Ru(0001), with a quarter layer of O in hcp hollows (2×2), reaction ZnEt2 → ZnEt* + Et* (dissociative adsorption), 1.01 nm² cell; r2SCAN+rVV10; zero-point vibrational energy (ZPVE) correction to the reaction energy of the product relative to the separated reactants 0.01 eV
hydroxylated rutile SnO2(110), with 4.7 terminal OH and 4.7 bridging OH per nm², etch step *Sn + *OH + HCl(g) → *Sn-Cl + H2O(g) (HCl turning OH into H2O), cell area 1.29 nm²; r2SCAN+rVV10 (remark: sensitive to the slab's thickness); zero-point correction to ΔE$_{r}$, non-interacting reactants to non-interacting products 0.05 eV
otherwise adsorbate-free Si(001)-(2×1), reaction AsH2* → AsH* + H* (decomposition of an adsorbed fragment; the group's H moves to a surface Si atom that is bonded to its site, and its As atom bonds to a surface Si atom that is bonded to its site) at neighbouring atoms of two dimers in one row (Si-AsH2 and Si-H), surface supercell of 2.36 nm²; r2SCAN+rVV10 (remark: a state with two lone dangling bonds may have a lower, spin-polarized form; the reference surface isn't in its lowest form); ZPE(final state) − ZPE(initial state) 0.01 eV
2×1-reconstructed Si$_{0.5}$Ge$_{0.5}$(100) surface, one H per dimer atom, etch step (*Si)SiH3 + H(g) → *Si• + SiH4(g) (H• breaking the last Si-Si back bond; once the site has reacted with 2 H2), Si site, starting bond distances to H/H/H/Si = 1.49/1.49/1.49/2.35 Å, 1.22 nm² cell; r2SCAN+rVV10 (remark: one random arrangement of the alloy); zero-point correction to ΔE$_{r}$, non-interacting reactants to non-interacting products 0.14 eV
Co(0001) + 1.2 Cl nm⁻² (terrace), etch step *Co + *Cl → CoCl(g) (the Co is an adatom, and takes Cl from the terrace), cell area 0.84 nm²; r2SCAN+rVV10 (remark: the open-shell product is less sure); ZPVE correction to the reaction energy to the isolated products -0.03 eV
a-InGaZnO$_{4}$, reaction Ga-O + HF → Ga-F + H-O of one molecule with one Ga-O bond, one scissile bond of 1.84 Å selected for a low-lying transition state, with 4 O around the target Ga and 3 Ga around the leaving O, whose other bonds are at 114° and 152° to it; r2SCAN+rVV10 (remark: a learned potential made the glass; other bonds change too; the molecule falls apart with no barrier; the attacked bond doesn't fully break); zero-point energy correction to the reaction energy (relative to the free gas and the empty glass) 0.10 eV
Nb(110) + 3.3 Cl nm⁻² (terrace), etch step *NbO + *Cl → NbOCl(g) (the Nb is an adatom, and takes Cl from the terrace), cell area 1.23 nm²; r2SCAN+rVV10 (remark: the open-shell product is less sure); ZPVE correction to the reaction energy to the isolated products -0.04 eV
W(110) + 8.0 F nm⁻² (terrace), etch step *WOF2 + *F → WOF3(g) (the W is an adatom, and takes F from the terrace), cell area 1.13 nm²; r2SCAN+rVV10 (remark: the open-shell product is less sure); ZPVE correction to the reaction energy to the isolated products -0.03 eV
a-Al$_{2}$O$_{3}$, reaction Al-O + CH3OH → Al-OCH3 + H-O of one molecule with one Al-O bond, attack at Al 4-fold coordinated by O, leaving O 3-fold coordinated by Al at 127° and 148° to the reacting bond, one 1.72 Å bond chosen for low product energy; r2SCAN+rVV10 (remark: a learned potential made the glass; other bonds change too; the molecule falls apart with no barrier; the attacked bond doesn't fully break); zero-point energy correction to the reaction energy (relative to the free gas and the empty glass) 0.15 eV
bare GaAs(001)-c(4×4)α, reaction In(CH3)3(g) → In(CH3)2* + CH3* (dissociative adsorption; In(CH3)2 goes to the As atom and CH3 to the Ga atom) at the two atoms of one dimer (bare Ga and bare As), middle dimer of the dimer group, 1.28 nm² slab cell; r2SCAN+rVV10; zero-point vibrational energy (ZPVE) correction to the reaction energy of the product relative to the separated reactants 0.08 eV
non-crystalline Si$_{3}$N$_{4}$ with surface concentrations [NH$_{2}$] = 4.3 nm⁻² and [NH] = 4.3 nm⁻², etch step (*N)2(*NH)SiF + HF(g) + H2O(g) → (*N)(*NH)SiF2 + *NH + H2O(g) (HF breaking the Si-N back bond (to *N), with H2O as the proton's relay), 1.16 nm² slab cell, reaction at the Si with starting bonds of 1.61 Å to F and 1.70, 1.78 and 1.82 Å to N, of which the 1.78 Å one is cleaved; r2SCAN+rVV10 (remark: its edge-sharing tetrahedra may be unusually reactive; one patch of a glass that a learned potential made; one site of one small amorphous model; the surface is metastable, as it has a lower form); ZPVE term in ΔE$_{r}$ (sep. reactants → sep. products) 0.15 eV
otherwise H-covered GaN(0001)-2×2 with N adatoms, reaction Cl* + H* → HCl(g) (recombinative desorption) at an adatom and the nearest rest atom (N-H and Ga-Cl), 1.05 nm² cell; r2SCAN+rVV10; zero-point correction to ΔE$_{rxn}$, to the separated products -0.16 eV